Simulation summary

[PBEsol ΔSCF on r2SCAN+rVV10 geometries] non-crystalline InGaZnO4 carrying 6.9 OH per nm² of surface, N atom (bonded to 2 C and Ta; one of 2 alike) of intact adsorbed Ta(NMe2)5, surface coverage 0.86 nm⁻² (remark: not checked against measurements; one small patch, and a learned potential made the glass; the surface is metastable, as it has a lower form; at best metastable, as a reacted form is lower): N 1s BE shift, ref. N bonded to 2 C and Ta in gaseous Ta(NMe2)5, averaged over 5 such atoms = -0.86 eV
[HSE06 ΔSCF on r2SCAN+rVV10 geometries] surface-hydroxylated m-HfO2(001) (7.6 OH_br/nm²), N atom (bonded to 2 C and Hf; one of 2 alike) of intact adsorbed HfCp(NMe2)3, surface coverage 0.95 nm⁻² (remark: not checked against measurements; partly dissociated, with a bond stretched by over 18%; at best metastable, as a reacted form is lower): N 1s CLS referenced to N bonded to 2 C and Hf in free CpHf(NMe2)3, average of 3 like atoms = -0.39 eV